Simulation summary

CoPdFe6Pt2Ni6 (Cm, #8) by PET-OMat-S (machine-learned potential) -> bulk modulus 243 GPa
Nb4Mo2Co7 (R3m, #160), +3.6% (0001) biaxial strain, out-of-plane dimension fixed by MACE-MPA-0 (machine-learned potential) -> energy relative to the unstrained cell 45.53 meV/atom, mean in-plane stress, positive in tension 14.00 GPa
V2CoNi3 (P4/mmm, #123) by GGA-PBEsol -> formation energy -0.12 eV per atom
BaSrLa2N2O2 (R3m), R3m order with 10% unlike pairs by BEEF-vdW (remark: doubtful: it includes the strain energy of another functional's geometry) -> formation energy -1.97 eV per atom